Task: estimate the RPBE result for the vacancy–Nb complex ($\mathrm{v_{Ni}}$–$\mathrm{Nb_{Ni}}$) in nickel (at the lowest point of the migration energy curve).
Answer: local moment on the solute -0.2 μB and change in the total moment from the defect -4.9 μB

Q: What does RPBE give for Nb on Fe's site in bcc Fe (Im-3m)?
A: The local moment on the solute is -0.6 μB and the change in the total moment from the defect is -3.1 μB.